First-principles data

Within HSE06 + SOC, electron carriers in scheelite GeHfO4 is found to have a Seebeck coefficient at 900 K (doping 1e+18 per cm³) of -747 μV/K, a Seebeck coefficient at 900 K (doping 1e+19 per cm³) of -549 μV/K, a Seebeck coefficient at 900 K (doping 1e+20 per cm³) of -352 μV/K and a Seebeck coefficient at 900 K (doping 1e+21 per cm³) of -164 μV/K.

Electron carriers in BiInS2 in R-3m was studied in HSE06 + SOC, where its Seebeck coefficient at 900 K (doping 1e+18 per cm³) equals -5 μV/K, its Seebeck coefficient at 900 K (doping 1e+19 per cm³) equals -5 μV/K, its Seebeck coefficient at 900 K (doping 1e+20 per cm³) equals -5 μV/K and its Seebeck coefficient at 900 K (doping 1e+21 per cm³) equals -4 μV/K.

Electrons in CdO in P3m1 was studied in r2SCAN + SOC (remark: The undoped crystal's own electrons and holes change the coefficient by 10 μV/K or more up to 10¹⁸ per cm³ at 300 K, up to 10¹⁸ at 600 K and up to 10¹⁹ at 900 K, and the second set's often at heavier doping and lower temperature too. Those values hang on the gap, and on giving electrons and holes the same relaxation time. r2SCAN usually makes a gap too narrow. HSE06 gives these bands a gap of 1.04 eV), where its Seebeck coefficient at 900 K (doping 1e+18 per cm³) equals -100 μV/K, its Seebeck coefficient at 900 K (doping 1e+19 per cm³) equals -104 μV/K and its Seebeck coefficient at 900 K (doping 1e+20 per cm³) equals -65 μV/K.

Within HSE06 + SOC, electron carriers in Al2Sn2Sr3 in Immm is found to have a Seebeck coefficient at 900 K (doping 1e+18 per cm³) of -7 μV/K, a Seebeck coefficient at 900 K (doping 1e+19 per cm³) of -7 μV/K, a Seebeck coefficient at 900 K (doping 1e+20 per cm³) of -7 μV/K and a Seebeck coefficient at 900 K (doping 1e+21 per cm³) of -5 μV/K.

Holes in BaCdO7P2 in P-1 was studied in HSE06 + SOC (remark: The holes are so heavy that they may hop rather than move in bands, which the calculation assumes), where its Seebeck coefficient at 900 K (doping 1e+18 per cm³) equals 836 μV/K, its Seebeck coefficient at 900 K (doping 1e+19 per cm³) equals 638 μV/K, its Seebeck coefficient at 900 K (doping 1e+20 per cm³) equals 439 μV/K and its Seebeck coefficient at 900 K (doping 1e+21 per cm³) equals 242 μV/K.

Within HSE06 + SOC, holes in CdO6V2 in C2/m is found to have a Seebeck coefficient at 900 K (doping 1e+18 per cm³) of 873 μV/K, a Seebeck coefficient at 900 K (doping 1e+19 per cm³) of 674 μV/K, a Seebeck coefficient at 900 K (doping 1e+20 per cm³) of 476 μV/K and a Seebeck coefficient at 900 K (doping 1e+21 per cm³) of 277 μV/K.

Within r2SCAN + SOC, electron carriers in Bi6O20P4Sr in P-1 is found to have a Seebeck coefficient at 900 K (doping 1e+18 per cm³) of -754 μV/K, a Seebeck coefficient at 900 K (doping 1e+19 per cm³) of -556 μV/K, a Seebeck coefficient at 900 K (doping 1e+20 per cm³) of -357 μV/K and a Seebeck coefficient at 900 K (doping 1e+21 per cm³) of -154 μV/K.

Within r2SCAN + SOC, holes in DyIrSi3 in I4mm (remark: The undoped crystal's own electrons and holes change the coefficient by 10 μV/K or more up to 10²¹ per cm³ at 300 K, up to 10²¹ at 600 K and up to 10²¹ at 900 K, and the second set's often at heavier doping and lower temperature too. Those values hang on the overlap, and on giving electrons and holes the same relaxation time. In the DFT code and without spin-orbit coupling, HSE06 gives these bands no gap) is found to have a Seebeck coefficient at 900 K (doping 1e+18 per cm³) of 5 μV/K, a Seebeck coefficient at 900 K (doping 1e+19 per cm³) of 5 μV/K, a Seebeck coefficient at 900 K (doping 1e+20 per cm³) of 5 μV/K and a Seebeck coefficient at 900 K (doping 1e+21 per cm³) of 6 μV/K.

Holes in Cs2NaO4V in P2_1/m was studied in HSE06 + SOC (remark: The holes are so heavy that they may hop rather than move in bands, which the calculation assumes), where its Seebeck coefficient at 900 K (doping 1e+18 per cm³) equals 892 μV/K, its Seebeck coefficient at 900 K (doping 1e+19 per cm³) equals 694 μV/K, its Seebeck coefficient at 900 K (doping 1e+20 per cm³) equals 495 μV/K and its Seebeck coefficient at 900 K (doping 1e+21 per cm³) equals 296 μV/K.

Holes in larnite (Ca2O4Si) was studied in HSE06 + SOC (remark: The holes are so heavy that they may hop rather than move in bands, which the calculation assumes), where its Seebeck coefficient at 900 K (doping 1e+18 per cm³) equals 845 μV/K, its Seebeck coefficient at 900 K (doping 1e+19 per cm³) equals 647 μV/K, its Seebeck coefficient at 900 K (doping 1e+20 per cm³) equals 448 μV/K and its Seebeck coefficient at 900 K (doping 1e+21 per cm³) equals 249 μV/K.

Electron carriers in MgO3Zn2 in Cc was studied in r2SCAN + SOC, where its Seebeck coefficient at 900 K (doping 1e+18 per cm³) equals -473 μV/K, its Seebeck coefficient at 900 K (doping 1e+19 per cm³) equals -278 μV/K and its Seebeck coefficient at 900 K (doping 1e+20 per cm³) equals -112 μV/K.

Within HSE06 + SOC, electron carriers in O3ScY in Pnma is found to have a Seebeck coefficient at 900 K (doping 1e+18 per cm³) of -866 μV/K, a Seebeck coefficient at 900 K (doping 1e+19 per cm³) of -667 μV/K, a Seebeck coefficient at 900 K (doping 1e+20 per cm³) of -469 μV/K and a Seebeck coefficient at 900 K (doping 1e+21 per cm³) of -271 μV/K.

Within HSE06 + SOC, holes in F6MgSi in R-3 (remark: The holes are so heavy that they may hop rather than move in bands, which the calculation assumes) is found to have a Seebeck coefficient at 900 K (doping 1e+18 per cm³) of 934 μV/K, a Seebeck coefficient at 900 K (doping 1e+19 per cm³) of 736 μV/K, a Seebeck coefficient at 900 K (doping 1e+20 per cm³) of 538 μV/K and a Seebeck coefficient at 900 K (doping 1e+21 per cm³) of 339 μV/K.

Within HSE06 + SOC, electrons in sulvanite Cu3NbSe4 in P-43m is found to have a Seebeck coefficient at 900 K (doping 1e+18 per cm³) of -736 μV/K, a Seebeck coefficient at 900 K (doping 1e+19 per cm³) of -538 μV/K, a Seebeck coefficient at 900 K (doping 1e+20 per cm³) of -340 μV/K and a Seebeck coefficient at 900 K (doping 1e+21 per cm³) of -150 μV/K.

Within HSE06 + SOC, holes in Mg3ZnO4 in Pmmm is found to have a Seebeck coefficient at 900 K (doping 1e+18 per cm³) of 793 μV/K, a Seebeck coefficient at 900 K (doping 1e+19 per cm³) of 594 μV/K, a Seebeck coefficient at 900 K (doping 1e+20 per cm³) of 397 μV/K and a Seebeck coefficient at 900 K (doping 1e+21 per cm³) of 210 μV/K.

Electron carriers in AsSe2 in C2 was studied in HSE06 + SOC, where its Seebeck coefficient at 900 K (doping 1e+18 per cm³) equals -704 μV/K, its Seebeck coefficient at 900 K (doping 1e+19 per cm³) equals -506 μV/K, its Seebeck coefficient at 900 K (doping 1e+20 per cm³) equals -310 μV/K and its Seebeck coefficient at 900 K (doping 1e+21 per cm³) equals -129 μV/K.